DFT results

Formula; Space group; Theory; Remark; Energy of mixing from VCl3 and AlCl3 in the R-3c structure [meV/atom]
AlVCl6; R-3, no. 148; SCAN; doubtful: it includes the strain energy of another functional's geometry; 0.267